Computed values

Q: What does DFT-HSE06 give for C11H10Br2N4 (space group C2/c)?
A: The calculated electronic band gap is 3.81 eV.

Q: What does r²SCAN+rVV10 give for RbLi2InCl6 (space group R-3, no. 148)?
A: The main component V_zz of the EFG tensor at Rb is -4.21 ×10²¹ V/m², the asymmetry parameter of the electric field gradient at Rb is 0.00, the Rb quadrupolar coupling constant C_Q (absolute value) is 13.6 MHz, the highest NQR transition frequency for Rb is 6.80 MHz, the main component V_zz of the EFG tensor at Li is 0.006 ×10²¹ V/m² and the asymmetry parameter of the electric field gradient at Li is 0.00.

Q: What does DFT-r2SCAN give for HfPdAu (space group C2/m, no. 12)?
A: The unscreened Drude plasma energy is 4.51 eV, the minimum unscreened ħω_p over polarizations is 4.17 eV, the lowest bulk plasmon energy is 11.40 eV, the solar energy absorption of an opaque layer is 55 %, the visible light transmittance of a 10 nm film is 33 % and the bandwidth of hyperbolic dispersion is 0.00 eV.

Task: estimate the DFT-r2SCAN result for ZrCuGeAs (space group P4/nmm).
Answer: shortest Cu–Ge bond length 2.46 Å, As–As nearest-neighbor distance 2.71 Å and shortest Zr–Ge bond length 2.85 Å

Task: estimate the DFT-r2SCAN result for Ce2YNi2Si2 (space group R-3m, no. 166).
Answer: unscreened Drude plasma energy 2.09 eV, minimum unscreened ħω_p over polarizations 2.02 eV, lowest bulk plasmon energy 14.52 eV, plasmonic quality factor −ε_1/ε_2 at 633 nm 0.10, solar energy absorption of an opaque layer 42 % and visible light transmittance of a 10 nm film 23 %

Task: estimate the r²SCAN + SOC result for Zr4FeGa (space group P4/mcc).
Answer: magnetic anisotropy energy density -0.70 MJ/m³, magnetic anisotropy energy (MAE) -0.52 meV per magnetic atom and spin magnetisation 0.11 T

Q: What does r²SCAN+rVV10 give for Sr4PtAsO (space group I4mm, no. 107)?
A: The enthalpy of formation is -1.57 eV atom⁻¹.

Q: What does DFT-r2SCAN give for Y3Mg2C (space group Cmmm, no. 65)?
A: The absorption cross section per particle volume (C_abs/V) for a small sphere immersed in water, 400 to 700 nm is 24 μm²/μm³ and the absorption cross section per particle volume (C_abs/V) for a small sphere immersed in water, 700 to 1350 nm is 6.3 μm²/μm³.